DFT results

[GGA-PBE] MgCdZn2S3Te (Pmm2), 2 + 2 superlattice: Mg–neighbour distance averaged over the 4 closest atoms = 2.542 angstrom